Computed values

* AgAlSe2(101) [I-42d]/MgGeP2(101) [I-42d] interface, coincidence cell 2: r2SCAN+rVV10 with HSE06 band edges (remark: this method missed its lab check) valence offset (film less substrate) -0.41 eV, conduction offset (film less substrate) -0.18 eV
* Pb(111) on Al-ended Ta2AlC(0001) (211 MAX structure): r2SCAN+rVV10 work of separation 1.59 J/m², work of adhesion (at most twice the metal's surface energy) 0.93 J/m², contact angle 0 degrees, spacing 2.64 Å
* ZrRh3(110) [Pm-3m] on Sc2Se3(001) [Fddd]: r2SCAN+rVV10 with HSE06 band edges (remark: this method failed a lab check: a barrier's change between two metals on one substrate) electron barrier 0.31 eV, hole barrier 0.94 eV
* monolayer PtSe2 on Bi(01-12): r2SCAN+rVV10 with HSE06 band edges (remark: this method failed a lab check: a barrier's change between two contacts, against spectra) electron barrier 0.633 eV, hole barrier 1.109 eV
* R3m InSe(0001) on P-3m1 CaMg2N2(0001): r2SCAN+rVV10 with HSE06 band edges valence offset (film less substrate) -0.97 eV, conduction offset (film less substrate) -3.15 eV
* crystalline Zr3Hf/amorphous HfO2: r2SCAN with HSE06 band edges (remark: a learned potential made the glass; doubtful) hole barrier 4.296 eV
* W(110) [Im-3m]/Lu2Si2O7(110) [C2/m] stack: r2SCAN+rVV10 (remark: this method failed a lab check: work of separation) work of separation 1.18 J/m²
* 1L-MoSSe/1L-HfSe2: r2SCAN+rVV10 binding energy 15.67 meV/Å², spacing 3.507 Å, interface dipole -0.049 eV
* amorphous Tb0.7P0.3O1.1N0.47 on GaN: r2SCAN with hybrid band edges (remark: a learned potential made the glass; 4f levels left out) hole barrier -0.412 eV
* Ge/Si0.6875Ge0.28125Sn0.03125 heterostructure grown on Si0.25Ge0.75(110): HSE06 + spin-orbit coupling electron barrier from the first layer into the second -0.224 eV, hole barrier from the first layer into the second 0.515 eV, theoretical first layer's gap 0.646 eV, theoretical second layer's gap 0.937 eV
* Cmcm ZrSi2(001) on Ia-3 Gd2O3(110): r2SCAN+rVV10 shortest distance across 1.78 Å, interface dipole 2.61 eV
* P6222 TaGe2(10-10) on F-43m AlP(110): r2SCAN+rVV10 shortest distance across 2.39 Å, interface dipole -0.70 eV